DFT results

compound; system; method; kinetic energy of the OH along the normal (at 87.02 fs) [eV]; kinetic energy of the OH along the normal (at 109.52 fs) [eV]; kinetic energy of the OH along the normal (at 130.52 fs) [eV]; kinetic energy of the OH along the normal (at 153.02 fs) [eV]; kinetic energy of the OH along the normal (at 175.52 fs) [eV]; kinetic energy of the OH along the normal (at 198.02 fs) [eV]
low-cristobalite SiO2(101) functionalized with 2.4 Me3SiO and 2.4 OH per square nanometre; recoil ejection of OH from the surface, kick along the outward normal to the group OH as a whole, which has 1 O-Si bond to the surface and whose O lies 4.38 Å below the highest atom, 1.63 nm² cell at 0 K, one trajectory after a recoil of 7.402 eV; r2SCAN molecular dynamics; 0.49; 0.46; 0.45; 0.44; 0.43; 0.42